Task: estimate the rev-vdW-DF2 result for a 3-atom W cluster on monolayer WS2 (lowest form found, unreacted with the surface) (remark: the same calculation in r2SCAN+rVV10 missed its lab check; rests on an intact structure that is metastable against reacting with the surface).
Answer: Eb = [n E_adatom/slab − E_cluster/slab − (n − 1) E_slab]/n 2.78 eV, formation energy per atom relative to the bulk metal 4.32 eV and per-atom atomisation energy of the adsorbed cluster into gas-phase atoms, leaving the clean slab 4.42 eV

Task: estimate the r²SCAN+rVV10 result for a cluster of 6 Mo atoms on the clean β-Mo₂N(001) surface (minimum-energy configuration found, non-reacted with the surface) (remark: this method missed its lab check; the slab's magnetism may be an artefact).
Answer: Eb = [n E_adatom/slab − E_cluster/slab − (n − 1) E_slab]/n 1.00 eV, reaction energy for cluster(N) → cluster(N−1) + isolated adatom, all adsorbed 1.31 eV, formation energy per atom relative to the bulk metal 1.38 eV and per-atom atomisation energy of the adsorbed cluster into gas-phase atoms, leaving the clean slab 4.60 eV

Task: estimate the PBEsol result for a 4-atom Ag cluster on bare Ti-terminated TiN(111) (minimum-energy configuration found, non-reacted with the surface) (remark: the same calculation in r2SCAN+rVV10 missed its lab check; a larger cell may hold a lower, longer shape; the slab's magnetism may be an artefact).
Answer: Eb = [n E_adatom/slab − E_cluster/slab − (n − 1) E_slab]/n 0.13 eV, reaction energy for cluster(N) → cluster(N−1) + isolated adatom, all adsorbed 0.18 eV, formation energy per atom relative to the bulk metal -0.32 eV, per-atom atomisation energy of the adsorbed cluster into gas-phase atoms, leaving the clean slab 3.40 eV and fragmentation energy into adsorbed clusters of 2 and 2 atoms 0.25 eV

Task: estimate the HSE06+D3(BJ)//r²SCAN+rVV10 result for Ti cluster with 4 atoms on a free-standing MoS₂ single layer containing V_S at one in 16 top S sites (minimum-energy configuration found, non-reacted with the surface) (remark: the same calculation in r2SCAN+rVV10 missed its lab check; each separated part has a vacancy of its own; rests on an intact structure that is metastable against reacting with the surface; the program warned about an electronic state; the flat form isn't level).
Answer: Eb = [n E_adatom/slab − E_cluster/slab − (n − 1) E_slab]/n -1.55 eV and fragmentation energy into adsorbed clusters of 2 and 2 atoms -1.61 eV

Task: estimate the HSE06+D3(BJ)//r²SCAN+rVV10 result for cobalt cluster (n = 4) on a monolayer WSe₂ support (minimum-energy configuration found, non-reacted with the surface) (remark: the same calculation in r2SCAN+rVV10 missed its lab check; rests on an intact structure that is metastable against reacting with the surface).
Answer: Eb = [n E_adatom/slab − E_cluster/slab − (n − 1) E_slab]/n 0.86 eV, per-atom atomisation energy of the adsorbed cluster into gas-phase atoms, leaving the clean slab 1.73 eV and fragmentation energy into adsorbed clusters of 2 and 2 atoms 1.32 eV

Q: What does r²SCAN+rVV10 give for a 3-atom Al cluster on bare NiSi(010), in the setting Pnma, whose b is the shortest axis (lowest form found, including any reaction with the surface) (remark: this method missed its lab check; may include a change of the surface itself; it reacts with the surface, and a lower structure may well be missing; the thin slab distorts; the surface is metastable, as it has a lower form)?
A: The Eb = [n E_adatom/slab − E_cluster/slab − (n − 1) E_slab]/n is -0.14 eV, the formation energy per atom relative to the bulk metal is -0.63 eV and the per-atom atomisation energy of the adsorbed cluster into gas-phase atoms, leaving the clean slab is 4.37 eV.

Q: What does PBEsol give for an adsorbed titanium cluster of 2 atoms on clean α-Al₂O₃(0001) (minimum-energy configuration found, non-reacted with the surface) (remark: the same calculation in r2SCAN+rVV10 missed its lab check)?
A: The Eb = [n E_adatom/slab − E_cluster/slab − (n − 1) E_slab]/n is 0.65 eV, the reaction energy for cluster(N) → cluster(N−1) + isolated adatom, all adsorbed is 1.31 eV, the formation energy per atom relative to the bulk metal is 1.55 eV and the per-atom atomisation energy of the adsorbed cluster into gas-phase atoms, leaving the clean slab is 4.27 eV.

Task: estimate the r²SCAN+rVV10 result for Ta(110)-supported Cu5 cluster (minimum-energy configuration found, non-reacted with the surface) (remark: this method missed its lab check).
Answer: Eb = [n E_adatom/slab − E_cluster/slab − (n − 1) E_slab]/n 0.10 eV, reaction energy for cluster(N) → cluster(N−1) + isolated adatom, all adsorbed 0.12 eV, formation energy per atom relative to the bulk metal -0.06 eV, per-atom atomisation energy of the adsorbed cluster into gas-phase atoms, leaving the clean slab 4.20 eV and fragmentation energy into adsorbed clusters of 3 and 2 atoms 0.16 eV

Q: What does HSE06+D3(BJ)//r²SCAN+rVV10 give for Rh_6/CH₃–Si(111) (one CH₃ on each top-layer Si atom) (minimum-energy configuration found, non-reacted with the surface) (remark: the same calculation in r2SCAN+rVV10 missed its lab check; may include a change of the surface itself; an atom lies within the surface; includes the cost of raising sunken adatoms to the surface; rests on an intact structure that is metastable against reacting with the surface)?
A: The Eb = [n E_adatom/slab − E_cluster/slab − (n − 1) E_slab]/n is -1.58 eV.

Task: estimate the RPBE result for Pt(111)-supported Au5 cluster (minimum-energy configuration found, non-reacted with the surface) (remark: the same calculation in r2SCAN+rVV10 missed its lab check; a larger cell may hold a lower, longer shape).
Answer: Eb = [n E_adatom/slab − E_cluster/slab − (n − 1) E_slab]/n 0.11 eV, reaction energy for cluster(N) → cluster(N−1) + isolated adatom, all adsorbed 0.23 eV, formation energy per atom relative to the bulk metal 0.03 eV, per-atom atomisation energy of the adsorbed cluster into gas-phase atoms, leaving the clean slab 2.43 eV and fragmentation energy into adsorbed clusters of 3 and 2 atoms 0.33 eV

Q: What does r²SCAN+rVV10 give for Rh3 adsorbed on the α-cristobalite SiO₂(101) surface with 4.9 Si-H groups per nm² (most stable structure found, including reactions with the surface) (remark: this method missed its lab check; it reacts with the surface, and a lower structure may well be missing)?
A: The Eb = [n E_adatom/slab − E_cluster/slab − (n − 1) E_slab]/n is 0.99 eV, the formation energy per atom relative to the bulk metal is 2.16 eV and the per-atom atomisation energy of the adsorbed cluster into gas-phase atoms, leaving the clean slab is 3.62 eV.

Q: What does r²SCAN+rVV10 give for Ru(0001)-supported Cu5 cluster (minimum-energy configuration found, non-reacted with the surface) (remark: this method missed its lab check; the program warned about an electronic state)?
A: The Eb = [n E_adatom/slab − E_cluster/slab − (n − 1) E_slab]/n is 0.30 eV and the reaction energy for cluster(N) → cluster(N−1) + isolated adatom, all adsorbed is 0.48 eV.

Task: estimate the PBEsol result for a 2-atom Cu cluster on W(110), with half a layer of O in threefold hollows (2×1) (lowest form found, unreacted with the surface) (remark: the same calculation in r2SCAN+rVV10 missed its lab check).
Answer: Eb = [n E_adatom/slab − E_cluster/slab − (n − 1) E_slab]/n 0.17 eV, reaction energy for cluster(N) → cluster(N−1) + isolated adatom, all adsorbed 0.35 eV, formation energy per atom relative to the bulk metal 0.72 eV and per-atom atomisation energy of the adsorbed cluster into gas-phase atoms, leaving the clean slab 3.36 eV

Task: estimate the PBEsol result for a cluster of 6 Ag atoms on the clean β-Si₃N₄(0001) surface (minimum-energy configuration found, non-reacted with the surface) (remark: the same calculation in r2SCAN+rVV10 missed its lab check; the surface is metastable, as it has a lower form).
Answer: Eb = [n E_adatom/slab − E_cluster/slab − (n − 1) E_slab]/n 0.30 eV, reaction energy for cluster(N) → cluster(N−1) + isolated adatom, all adsorbed 0.41 eV, formation energy per atom relative to the bulk metal 0.36 eV, per-atom atomisation energy of the adsorbed cluster into gas-phase atoms, leaving the clean slab 2.73 eV, fragmentation energy into adsorbed clusters of 4 and 2 atoms 0.65 eV and fragmentation energy into adsorbed clusters of 3 and 3 atoms 0.84 eV

Q: What does r²SCAN+rVV10 give for a 2-atom Mo cluster on Cu(111) (lowest form found, unreacted with the surface) (remark: this method missed its lab check)?
A: The Eb = [n E_adatom/slab − E_cluster/slab − (n − 1) E_slab]/n is 1.01 eV, the reaction energy for cluster(N) → cluster(N−1) + isolated adatom, all adsorbed is 2.02 eV, the formation energy per atom relative to the bulk metal is 2.44 eV and the per-atom atomisation energy of the adsorbed cluster into gas-phase atoms, leaving the clean slab is 3.55 eV.